First-principles data

- Cu (space group Fm3̄m), (111) cleavage through a layer of substitutional Ru on Cu sites, Ru coverage 6.03 atoms nm⁻² or 1 per 3 primitive 1×1 cells, no net cell charge, cleavage through a 2.06 Å interlayer gap: PBEsol on rescaled r2SCAN geometries (remark: the same calculation in r2SCAN missed its lab check; may be of another magnetic state) change in relaxed work of separation per Ru atom (bulk-to-surface segregation energy, negative if embrittling) 0.24 eV, relative change in relaxed work of separation with respect to the pure crystal 6.9 %